Calculated properties

We ran r2SCAN ΔSCF on sulfur incorporated on the oxygen sublattice in HfZrO4 (Pc) (polar orthorhombic phase, Hf and Zr in alternate (001) planes, charge 0, on the O site with 2 Hf at 2.04 to 2.14 Å and 1 Zr at 2.17 Å, atom: O with 2 Hf at 2.07 to 2.14 Å and 2 Zr at 2.20 to 2.29 Å, 4.2 Å from the defect) (remark: such values missed their lab check) and found that its core-level O 1s binding-energy shift (relative to the same site in the perfect crystal) is 0.23 eV, its core-level O 1s binding-energy shift (relative to the mean over O's sites in the perfect crystal) is 0.44 eV, its initial-state part of the O 1s shift (relative to the same site in the perfect crystal) is 0.21 eV and its final-state (screening) part of the O 1s shift (relative to the same site in the perfect crystal) is 0.02 eV.